| Crystal | Symmetry | Theory | Result |
|---|---|---|---|
| Cl12Mn5Na | #12 | r²SCAN+U+rVV10 | hole mass within layers 18 m_e; hole density of states mass 8.1 m_e; effective density of valence states at 300 K 5.8e+20 per cm³; distance to the next valence band of its spin 0.06 eV; distance to the valence top of the other spin 1.03 eV |
| Ge2Ho2Os | #12 | r²SCAN | reflectance (450 nm) 42 %; reflectance (550 nm) 43 %; reflectance (633 nm) 44 %; reflectance (650 nm) 45 % |